DFT results

compound, space group, case, theory, remark, result
m-HfO2, -, "Nb_Hf–Mg_Hf pair, charge -2, spin 1/2, about C1 symmetry, nucleus: Nb with 7 O at 1.92 to 2.31 Å, part of the defect and with the most spin", PBEsol on HSE06 geometries, not checked against measurements, nuclear quadrupole coupling constant for niobium-93 109 MHz
zinc blende GaN with Li on 12.5% of the cation sites and Hf on 25% of the cation sites, -, "stress-free, one quasi-random Ga30Hf12Li6N48 cell", DFT-r2SCAN, the same calculation in HSE06 missed its lab check, computed bandgap (counting any defect levels) 1.25 eV
amorphous Ga-Zn-O with Ga:Zn = 2:1, -, "Ga atom (bonded to 4 O; to 5 O without the defect; 2.45 Å from the defect) at an O vacancy (charge +2; the missing O was bonded to 3 Ga and 1 Zn; nearest metals Ga at 2.4 Å, Ga at 2.4 Å, Ga at 2.5 Å, Zn at 2.7 Å and Zn at 3.0 Å)", LAK on r²SCAN geometries, such values missed their lab check; a learned potential made the glass; includes a lasting rearrangement of the glass, ⁷¹Ga quadrupole coupling C_Q (eQV_zz/h) 15.0 MHz
reaction N2* → 2 N* on Mo/Si-terminated tetragonal MoSi2(110), -, -, rev-vdW-DF2, -, "TS bond distance of the cleaving N–N bond 1.88 Å; magnitude of the imaginary frequency at the transition state in the rigid-slab approximation 503 cm⁻¹; net charge on the adsorbate at the saddle point (Bader partitioning) -2.52 e; ZPE correction to Ea,fwd -0.06 eV"
initially clean Ru(10-10) with 13.1 O atoms added per nm², -, "recoil ejection of O from the surface, oxygen at the very top of the slab, attached through 2 O–Ru bonds, recoiling perpendicularly outward, 0 K, 0.92 nm² cell", r²SCAN+rVV10 on r²SCAN geometries, the same calculation in r2SCAN missed its lab check on differences between elements' cohesive energies, rigid dissociation energy for loss of neutral O (no atoms relaxed) 4.92 eV
HfZrO4, Pc, "La on Zr's site next to La on Zr's site, polar orthorhombic phase, Hf and Zr in alternate (001) planes, charge -1, spin 1/2, about C1 symmetry, nucleus: O with 1 O at 2.06 Å, 1 Hf at 2.08 Å, 1 Zr at 2.12 Å and 1 La at 2.30 Å, with the most spin", r²SCAN on HSE06 geometries, this charge is never the stable one; in a test radical the isotropic part was over 25% off the all-electron value, a_iso(¹⁷O) -83.8 MHz; ¹⁷O dipolar hyperfine coupling T (A∥ = a_iso + 2T) -80.9 MHz
wurtzite GaN, -, "Li_Ga–As_N pair, charge -1, spin 1/2, about C3v symmetry, nucleus: Ga with 4 N at 1.96 to 1.97 Å, 3.49 Å from the atom with the most spin", r²SCAN on HSE06 geometries, -, e²qQ/h for ⁶⁹Ga 5.54 MHz; ∫(ρ↑ − ρ↓) dV over the atom's Voronoi cell 0.002 electrons
the reaction NH3* → NH2* + H* on Mo(321) precovered with 7.2 Cl per nm², -, 1.11 nm² cell, harmonic transition-state theory on RPBE//rev-vdW-DF2, -, "log10 of the forward rate constant in s⁻¹ at 200 °C 1.5; log10 of the forward rate constant in s⁻¹ at 300 °C 3.4; log10 of the forward rate constant in s⁻¹ at 400 °C 4.8; log₁₀(k_−1/s⁻¹), reverse step, per site with θ = 1 for each reacting adsorbate, T = 300 °C -0.4"